Computed values

According to r²SCAN+rVV10, a surface N atom (bonded to 5 Ti, and to Zr of the adsorbate; 0.1 Å above the adsorbate-free surface's top heavy atom) beside the adsorbed product of the step Zr(NMe2)4 → Zr(NMe2)3* + NMe2* on bare TiN(100) (coverage 0.86 per nm²) (remark: the program warned about the relaxation's electronic state; the product may have lower forms) has a length of the shortest nitrogen–titanium bond of 2.10 angstrom, a largest bond length d(N–Ti) of 2.22 angstrom and an interatomic distance of the N-Zr bond (substrate to adsorbate) of 2.12 angstrom.